Computed values

pristine TiN(100), reaction Ru(EtCp)(dmpd) → Ru(EtCp)* + dmpd* (Ru(EtCp)(dmpd) = (2,4-dimethylpentadienyl)(ethylcyclopentadienyl)ruthenium) at a full inhibitor layer of acetylacetone (enol) (bound by Hacac → C5H7O2* + ½ H2; 3.4 per nm²), less one molecule per cell,, 1.78 nm² slab cell, gas phase at 10 Pa | transition-state theory on rev-vdW-DF2//r2SCAN+rVV10 (remark: not checked against measurements; from a constrained structure, not a true saddle; its electronic state is in doubt; the final products' energy is unknown; with estimated vibrations) | base-10 logarithm of the per-site net rate in s⁻¹ at 150 °C, assuming no competing reactions -60.0 | base-10 logarithm of the per-site net rate in s⁻¹ at 250 °C, assuming no competing reactions -48.8 | base-10 logarithm of the per-site net rate in s⁻¹ at 350 °C, assuming no competing reactions -41.2
amorphous InGaZnO4 (cooled at 3 K/ps), O atom (bonded to 2 In and 1 Ga at 1.81 to 2.15 Å), defect-free, quenched sample 2 | HSE06 on r2SCAN geometries (remark: such values missed their lab check; a learned potential made the glass) | oxygen-17 quadrupolar coupling C_Q 6.09 MHz
amorphous WO3 with 4.1 OH per nm² (a model of tungsten's native oxide), reaction OH* + EtOH → OEt* + H2O (EtOH = ethanol), 1.46 nm² cell | ωB97M-V//r2SCAN+rVV10 (remark: not checked against measurements; one patch of a glass that a learned potential made; the gaseous product is hardly bound there) | reaction energy from the separated reactants to the adsorbed products 0.01 eV
Sn-doped BaTiO₃ perovskite (2 Sn replacing Ti per 8 f.u.), one quasirandom supercell, relaxed to zero stress, Cm, pseudocubic axes chosen so that a ≤ b ≤ c | DFT (LDA) (remark: not checked against measurements; the cell is polar, so this may be a frozen ferroelectric's response; includes local shifts around the defects) | ionic polarisation (point-charge model, formal valences) 15.3 μC/cm²
polar orthorhombic (Pca21) ZrO2 with Ni on 3.12% of the cation sites and compensating vacancies on 1.56% of the O sites, stress-free, one quasi-random Zr31NiO63 cell, uniform polarization reversal through the tetragonal structure | r2SCAN+rVV10 | mean anion–cation relative displacement 0.539 angstrom | mean effective charge of an anion over its switching displacement -1.97 e
thermal atomic layer deposition of Ru on Ru(0001) from Ru(tmm)(CO)₃ and H₂, with the metal precursor dosed first, doses: 10 Pa for 2 s then 100 Pa for 10 s, with 5 s purges, tmm: trimethylenemethane | a mean-field microkinetic model on r2SCAN+rVV10//rev-vdW-DF2 (worse than guessing on published processes) (remark: this model missed its lab check; the model has no sink for the precursor's carbon, so any that stays limits growth; self-limited growth, with solid C favoured) | net Ru gain per ALD cycle at a substrate temperature of 300 °C 2.8 atoms/nm²
amorphous mixed oxide of indium, gallium and zinc in the atomic proportions 4:2:3, O atom (bonded to 2 In and 1 Ga; 2.78 Å from the defect) at an O vacancy holding one H (charge +1; as H on metal; the missing O was bonded to 3 In and 1 Zn; nearest metals In at 1.9 Å, Zn at 2.0 Å, In at 2.5 Å, In at 3.1 Å and Zn at 3.5 Å) | DFT (r2SCAN) (remark: not checked against measurements; a learned potential made the glass; without the cell's charged background, about 0.2 eV higher per unit of positive charge; with the core hole its sign may differ) | initial-state O 1s core-level shift (CLS) from the mean O binding energy in the defect-free film 0.19 eV | initial-state O 1s core-level shift (CLS) from the same atom's binding energy in the pristine structure 0.21 eV
an isolated pair of neutral Ge and Pb atoms, lowest electronic state found, head-on collision, by centre-of-mass energy | scalar-relativistic CCSD(T) (remark: not checked against measurements) | r_min at 300 eV 0.935 angstrom
the reaction SiHOH* → OH* + SiH* on Mo/Si-terminated tetragonal MoSi2(110) | rev-vdW-DF2 (remark: not checked against measurements) | reaction energy at infinite separation of the adsorbed species 0.17 eV
the gas-phase dissociative ionization e⁻ + SOCl → SO + Cl⁺ + 2 e⁻ | CCSD(T)//ωB97X-D3(BJ) (remark: not checked against measurements) | thermochemical threshold at 0 K 15.16 eV
gas-phase ion-pair formation e⁻ + cyclohexene → C6H9⁺ (SMILES [CH]1C=CCCC1) + H⁻ + e⁻ | r2SCAN-D4//ωB97X-D3(BJ) (remark: not checked against measurements) | thermochemical threshold at 0 K 9.62 eV
the gas-phase reaction PBr3 + NH3 → PBr2(NH2) + HBr | r2SCAN-D4//PBE0-D3(BJ) (remark: not checked against measurements) | ΔH(298 K) of reaction 8.8 kJ/mol
gas-phase protolysis CoCp(CO)2 + HI → CoI(CO)2 + CpH | ωB97X-D3(BJ) | r_Co–I (new bond in product 1) 2.45 angstrom | Mayer bond order of the new Co-I bond in the first product 0.97 | q_Co (Hirshfeld, product 1) 0.12 e | newly formed H–C bond distance in product 2 1.11 angstrom | second-product Mayer bond order for the newly created H–C bond 0.92
SiCl₂ adsorbate on IrSi(011) with Si termination, indexed with axes b < a < c | detailed balance with unit sticking on RPBE//rev-vdW-DF2 (remark: the same calculation in rev-vdW-DF2 missed its lab check on binding energies; some starts fell apart, so it may be short-lived) | log10(k_d/s⁻¹) for desorption at 200 °C -5.9 | log10(k_d/s⁻¹) for desorption at 300 °C -1.9 | log10(k_d/s⁻¹) for desorption at 400 °C 0.9
CH₃CH₂CH₂CH₃* → CH₃CH₂CH₂CH₂* + H* on Al/Ni-terminated NiAl(110) | r2SCAN+rVV10//rev-vdW-DF2 (remark: not checked against measurements) | reaction energy at infinite separation of the adsorbed species 0.57 eV
amorphous SiO2 with 4.1 OH per nm², carrying the product of O-H* + RuCp2 → O-Ru(C5H5)* + CpH, H2 adsorbed, 1.45 nm² of surface per supercell | rev-vdW-DF2//r2SCAN+rVV10 (remark: not checked against measurements; one patch of a glass that a learned potential made; the precursor's own reaction is doubtful; the slab has a lower form) | adsorption energy of the intact molecule, negative when bound -0.32 eV
gas-phase dissociation ZrCp2Cl⁻ → ZrCpCl + Cp⁻ | ωB97M-V//ωB97X-D3(BJ) (remark: not checked against measurements; a ground state's spin is unsure) | dissociation energy (T = 0 K) 3.26 eV
gaseous [AlH3]2, name: aluminium trihydride dimer | ωB97M-V without VV10//ωB97X-D3(BJ) | dipole moment 0.01 D
tetragonal Hf₀.₅Zr₀.₅O₂ in P42/nmc with non-compensating O vacancies at 1.56% of the O sites, fully relaxed, single Hf₁₆Zr₁₆O₆₃ SQS | DFT (LDA) (remark: not checked against measurements) | average high-frequency dielectric constant ε_∞ 5.65
the reaction AlH3(N(CH3)3)* → AlH2(N(CH3)3)* + H* on Al-terminated θ-CuAl2(001) precovered with 2.2 acac per nm², 1.83 nm² cell, acac: acetylacetonate | optB88-vdW//rev-vdW-DF2 (remark: the same calculation in rev-vdW-DF2 missed its lab check on clean surfaces' barriers; the surface itself rearranges; the layer rearranges into a higher form than its reference, and a lower one may exist; the layer has a lower arrangement that the search missed; the barrier may be too high, as the path starts above the reactants' lowest state) | activation energy from the adsorbed reactant 1.41 eV
Si₃₂P₄O₇₄ model of phosphosilicate glass with one phosphorus atom per eight silicon atoms, reaction P-O + HCl → P-Cl + H-O of one molecule with one P-O bond, transition state of attack on P bonded to 4 O at one representative 1.57 Å bond, leaving O bonded to 1 P and 1 Si, 122° bond angle at that O | r2SCAN+rVV10 (remark: the glass is a bond-switching model) | Bader charge on P at the site of attack 3.49 e | q_Bader(leaving O) -1.46 e | Bader charge of the chlorine from the molecule -0.60 e | QTAIM charge of the transferred H atom 0.66 e
gaseous MoCl5(NMe3), name: pentachloro(trimethylamine)molybdenum | ωB97X-D3(BJ) | max. Hirshfeld spin on any one Cl atom 0.08 | Hirshfeld spin population on the trimethylamine ligand 0.01
reaction Rh(hfac)* → Rh* + hfac* on Rh(211), hfac: hexafluoroacetylacetonate | harmonic transition-state theory on rev-vdW-DF2 (remark: this method missed its lab check on barriers; the barrier may be too low, as DFT didn't follow the whole path; the saddle is mainly another motion than the bond's breaking) | 200 °C forward rate constant, log10(k/s⁻¹) 5.5 | 300 °C forward rate constant, log10(k/s⁻¹) 6.9 | 400 °C forward rate constant, log10(k/s⁻¹) 7.8 | log10 of the reverse reaction rate per site in s⁻¹ at unit coverages and 300 °C 7.1
SiMe3Cl adsorbed on bare α-Al2O3(0001), coverage 0.73 per nm², reacted: split into SiC3H9 (on O) and Cl (on Al), 1 Si-Cl bond opened | ωB97M-V//r2SCAN+rVV10 (remark: not checked against measurements; other products may be lower) | energy change on reactive adsorption of the gas-phase molecule (negative if exothermic) -2.18 eV
monoclinic Ga₂O₃, Fe at the Ga position (Fe_Ga), charge +1, spin 2, on the Ga site with 6 O at a mean 2.00 Å, about C1 symmetry, nucleus: O with 1 Fe at 1.84 Å and 2 Ga at 1.90 to 2.06 Å, 1.84 Å from the atom with the most spin | r2SCAN on HSE06 geometries (remark: the ground state is unsure; in a test radical the isotropic part was over 25% off the all-electron value) | Fermi contact hyperfine coupling a_iso of ¹⁷O -9.04 MHz | ¹⁷O axial hyperfine parameter b with A∥ = a + 2b 3.49 MHz
beta-Si₃N₄, V_Si, direction-averaged, q = -4, n_def = 1e20 cm⁻³, carrier-phonon scattering not included | r2SCAN + T-matrix and Boltzmann transport (remark: this method missed its lab check on dopants that give free carriers; the defect's scattering is probably a little low; this method makes the pure crystal's conductivity far too high; a lower structure may have been missed; this charge state may not be the stable one) | lattice thermal conductivity κ_L at 300 K for a boundary mean free path of 20 nm 15.2 W/mK | lattice thermal conductivity κ_L at 300 K for a boundary mean free path of 100 nm 27.7 W/mK | lattice thermal conductivity κ_L at 300 K for a boundary mean free path of 1000 nm 50.9 W/mK
α-AlF₃(112̄0), reaction Al* + 3 F* + H2(g) → Al vacancy + AlHF2(g) + HF(g) at a top Al atom (originally bonded to 5 F), periodic surface cell, 1.39 nm² in area | HSE06-D3(BJ)//r2SCAN+rVV10 (remark: r2SCAN+rVV10 missed its lab check on which materials etch) | overall reaction energy per removed atom 5.35 eV
one N atom replacing one O atom in amorphous In-Zn oxide (In:Zn atomic ratio 2:1), replacing O that was bonded to In at 2.13, 2.17, 2.18 and 2.24 Å, Fermi energy at the conduction band edge, with respect to ½N₂ and ½O₂ | hybrid DFT (HSE06) (remark: a learned potential made the glass; not checked against measurements, and a related check on crystals missed; a single hole may be bound too weakly; one site in one model) | defect formation energy, q = 0 4.83 eV
amorphous mixed oxide of indium, gallium and zinc in the atomic proportions 2:1:3, In atom (bonded to 6 O at 2.12 to 2.28 Å), defect-free, melt-quenched sample 1 | r2SCAN with semicore states (remark: such values missed their lab check, which had only other elements; a learned potential made the glass) | ¹¹⁵In nuclear quadrupole coupling constant (C_Q) -208 MHz
chlorine-passivated Si₀.₅Ge₀.₅(100)-(2×1) surface with a single Cl on every dimer atom, AsH3 adsorbed, 1.22 nm² of surface per supercell | transition-state theory on optB88-vdW//r2SCAN+rVV10 (remark: not checked against measurements; one random arrangement of the alloy) | base-10 logarithm of the rate constant for desorption of the intact molecule in s⁻¹ at 150 °C 12.7 | base-10 logarithm of the rate constant for desorption of the intact molecule in s⁻¹ at 250 °C 12.9 | base-10 logarithm of the rate constant for desorption of the intact molecule in s⁻¹ at 350 °C 13.0 | base-10 logarithm of the rate constant for desorption of the intact molecule in s⁻¹ at 450 °C 13.1
gaseous GeH(OMe)3, name: trimethoxygermane | PBE0-D3(BJ)//ωB97X-D3(BJ) (remark: not checked against measurements; the ion is at best metastable) | adiabatic electron affinity (AEA) -0.18 eV | vertical detachment energy of the anion 1.85 eV
GeCl₂(OH)–OGeH₃ + H2O (aqueous Ge–O cleavage, GeO₂ cluster model), extra explicit H2O: 3, medium: pure water, mechanism: associative | PBE0-D3(BJ)/SMD//B3LYP-D4 (remark: this method missed its lab check) | ΔG(TS4) vs. separated reactants (Ge–O cleavage, 25 °C) 31.3 kJ/mol | ΔG_PC relative to isolated reactants (T = 25 °C) 12.5 kJ/mol